Calculations on a freestanding Hf₀.₅Zr₀.₅O₂ membrane with (001) faces and 6 cation layers, derived from the monoclinic P21/c polymorph (Hf and Zr in alternate planes, with 1 H2O taken up on each face per 27 Å² cell) with r2SCAN+rVV10 (remark: not checked against measurements; sensitive to the arrangement of H) yield an average bond length d_avg of O coordinated to 2 metal atoms at the surface with higher E_vac of 1.99 Å, a mean Bader charge on O atoms coordinated to 2 cations on the higher-vacuum-level face of -1.24 e, an average bond length d_avg of O coordinated to 3 metal atoms at the surface with higher E_vac of 2.12 Å, a mean Bader charge on O atoms coordinated to 3 cations on the higher-vacuum-level face of -1.33 e, a mean d(cation–OH) for OH bonded to 2 cations on the face with higher E_vac of 2.17 Å and a mean net charge per OH from Bader analysis (bound to 2 cations, higher-vacuum-level face) of -0.69 e.
Calculations on a free-standing (011) film of 3 cation layers cut from polar orthorhombic (Pca21) HfO2 (polar axis c, bare, faces named by its polarization as cut) with r2SCAN+rVV10 (remark: not checked against measurements; the film left that phase as it relaxed, and what it became depends on the search) yield a mean bond length of oxygen with 2 cation neighbours on the positively polarised face of 2.01 Å, an average Bader charge of 2-fold coordinated O on the positive polar surface of -1.30 e, a mean bond length of oxygen with 3 cation neighbours on the positively polarised face of 2.13 Å and an average Bader charge of 3-fold coordinated O on the positive polar surface of -1.30 e.
With r2SCAN+rVV10, we obtain for a free-standing (110) film of 4 cation layers cut from rutile (P42/mnm) GeO2 (2×1 cell, with 1 H2O taken up on each face per 36 Å² cell) (remark: not checked against measurements) an average bond length d_avg of surface O coordinated to 2 metal atoms of 1.80 Å, an average net atomic charge (Bader) of surface oxygen with 2 cation neighbors of -1.23 e, an average bond length d_avg of surface O coordinated to 3 metal atoms of 1.90 Å, an average net atomic charge (Bader) of surface oxygen with 3 cation neighbors of -1.28 e, an average M–OH bond length for surface OH coordinated to 1 cation of 1.83 Å and a mean QTAIM charge of surface OH with 1 nearest-neighbour cation of -0.64 e.
Calculations on a Pca2_1 ZrO₂ (001) slab in vacuum (6 cation layers) (polar axis c, with 1 × (O added as a peroxide) on each face per 27 Å² cell, faces named by its polarization as cut) with r2SCAN+rVV10 (remark: not checked against measurements; the film left that phase as it relaxed, and what it became depends on the search) yield a mean cation–O bond length for 2-coordinate O on the negatively polarized surface of 2.01 Å, a Bader charge averaged over O atoms bound to 2 cations on the face with negative polarization charge of -1.21 e, a mean cation–O bond length for 3-coordinate O on the negatively polarized surface of 2.07 Å, a Bader charge averaged over O atoms bound to 3 cations on the face with negative polarization charge of -1.28 e, a mean cation–O bond length for 4-coordinate O on the negatively polarized surface of 2.24 Å and a Bader charge averaged over O atoms bound to 4 cations on the face with negative polarization charge of -1.36 e.
With r2SCAN+rVV10, we obtain for a free-standing (100) film of 4 cation layers cut from rutile (P42/mnm) SnO2 (bare) (remark: not checked against measurements) an average bond length d_avg of surface O coordinated to 2 metal atoms of 2.00 Å, an average net atomic charge (Bader) of surface oxygen with 2 cation neighbors of -1.16 e, an average bond length d_avg of surface O coordinated to 3 metal atoms of 2.10 Å and an average net atomic charge (Bader) of surface oxygen with 3 cation neighbors of -1.27 e.
With r2SCAN+rVV10, we obtain for an unsupported ultrathin film of rutile-phase TiO₂ (P42/mnm) consisting of 6 cation planes parallel to (100) (2×2 cell, with 1 H2O taken up on each face per 54 Å² cell) (remark: not checked against measurements) an average bond length d_avg of surface O coordinated to 2 metal atoms of 1.85 Å, an average net atomic charge (Bader) of surface oxygen with 2 cation neighbors of -1.09 e, an average bond length d_avg of surface O coordinated to 3 metal atoms of 1.98 Å, an average net atomic charge (Bader) of surface oxygen with 3 cation neighbors of -1.20 e, an average M–H₂O bond length for surface H₂O coordinated to 1 cation of 2.14 Å and a mean QTAIM charge of surface H₂O with 1 nearest-neighbour cation of 0.04 e.
With r2SCAN+rVV10, we obtain for a freestanding Ga₂O₃ membrane with (001) faces and 5 cation layers, taken from the β polymorph (C2/m) (indexed on a 12.2 × 3.0 × 5.8 Å cell, bare) (remark: not checked against measurements) an average bond length d_avg of O coordinated to 2 metal atoms at the surface with higher E_vac of 1.80 Å, a mean Bader charge on O atoms coordinated to 2 cations on the higher-vacuum-level face of -1.20 e, an average bond length d_avg of O coordinated to 3 metal atoms at the surface with higher E_vac of 1.88 Å and a mean Bader charge on O atoms coordinated to 3 cations on the higher-vacuum-level face of -1.30 e.